First-principles data

[r²SCAN] vacancy-ordered double perovskite cesium tellurium chloride: formation energy from the elements = -1.52 eV atom⁻¹
[HSE] BaPdH6 (R-3m): formation energy from the elements = -0.34 eV atom⁻¹
[r2SCAN+SOC] InAl3N2Sb2 (Cm) (remark: doubtful: it includes the strain energy of another functional's geometry): formation energy from the elements = -0.38 eV atom⁻¹
[GGA-PBEsol] CsClF2 (R-3m): formation energy from the elements = -1.76 eV atom⁻¹
[rMS-RPBEl] SbGa2NAs2 (Imm2): formation energy from the elements = 0.16 eV atom⁻¹
[SevenNet-0 (machine-learned potential)] Zr2VSi2 (P4/mbm): formation energy from the elements = -0.76 eV atom⁻¹
[r²SCAN] HgTl2PbCl4 (C2/m): formation energy from the elements = -1.09 eV atom⁻¹
[MACE-MPA-0 (machine-learned potential)] Sr5ZnO6 (C2/m): formation energy from the elements = -2.54 eV atom⁻¹